Task: estimate the DFT-PBEsol result for the band of the Si-O stretch of OH bonded to Si (mixed with the bend of OH bonded to Si; motion of the slab's own bonds; one mode per cell) at the reacting site before the step O-Hf(OMe)3* → O-HfH(OMe)2* + H2C=O (earlier: Hf(OMe)4 monomer binds at O-H and loses OMe as MeOH) on α-cristobalite SiO2(101) with 4.9 single silanols per nm² (1.6 nm² cell) (remark: not checked against measurements; rough, from few k-points).
Answer: IR intensity per cell summed over both in-plane directions 59 km/mol